DFT results

| formula | space group | case | method | remark | activation energy of diffusion at a fixed vacancy concentration [eV] |
|---|---|---|---|---|---|
| hexagonal zirconium boride ZrB<sub>2</sub> | P6/mmm, no. 191 | vacancy-assisted vanadium migration, replacing zirconium, with a zirconium-site vacancy as its partner | RPBE on r²SCAN geometries | the same calculation in r2SCAN missed its lab check; may not be converged with the cell's size | 5.08 |
| tetragonal iridium oxide IrO<sub>2</sub> | P4<sub>2</sub>/mnm, no. 136 | vacancy-assisted Os migration, replacing iridium, with an iridium-site vacancy as its partner | PBEsol on r²SCAN geometries | the same calculation in r2SCAN missed its lab check | 4.65 |
| hexagonal molybdenum phosphide MoP | P-6m2, no. 187 | vacancy-assisted Si migration, replacing molybdenum, with a molybdenum-site vacancy as its partner | RPBE on r²SCAN geometries | the same calculation in r2SCAN missed its lab check; a structure wasn't relaxed in its final electronic state | 2.83 |
| hexagonal molybdenum carbide MoC | P-6m2, no. 187 | vacancy-assisted Ga migration, replacing carbon, with a carbon-site vacancy as its partner | optB86b-vdW on r²SCAN geometries | the same calculation in r2SCAN missed its lab check | 1.93 |
| RhAl | Pm-3m | V migration by the vacancy mechanism, on Rh's site, paired with a vacancy of Rh | PBEsol on r²SCAN geometries | the same calculation in r2SCAN missed its lab check; an upper bound | 3.49 |
| ZrC | Fm-3m | Ti migration by the vacancy mechanism, on Zr's site, paired with a vacancy of Zr | RPBE on r²SCAN geometries | the same calculation in r2SCAN missed its lab check; a lower path may be missing | 4.46 |
| ScAl | Pm-3m | Na migration by the vacancy mechanism, on Al's site, paired with a vacancy of Al | RPBE on r²SCAN geometries | the same calculation in r2SCAN missed its lab check; the whole cell distorts, so it may depend on the cell's size; an upper bound | 2.55 |
| hexagonal tantalum nitride TaN | P-6m2, no. 187 | vacancy-assisted Cd migration, replacing nitrogen, with a nitrogen-site vacancy as its partner | PBEsol on r²SCAN geometries | the same calculation in r2SCAN missed its lab check; may not be converged with the cell's size; a structure wasn't relaxed in its final electronic state | 2.59 |
| orthorhombic nickel silicide Ni<sub>2</sub>Si | Pnma, no. 62 | vacancy-assisted Co migration, Ni sublattice, paired with V_Ni, lattice parameters b < a < c | PBEsol on r²SCAN geometries | the same calculation in r2SCAN missed its lab check | 1.37 |
| hexagonal niobium nitride NbN | P-6m2, no. 187 | vacancy-assisted Zn migration, replacing niobium, with a niobium-site vacancy as its partner | optB86b-vdW on r²SCAN geometries | the same calculation in r2SCAN missed its lab check | 1.93 |